Calculated properties

C16H16N4O3 (P-1) by r2SCAN+rVV10 → effective mass of electrons 44.00 m₀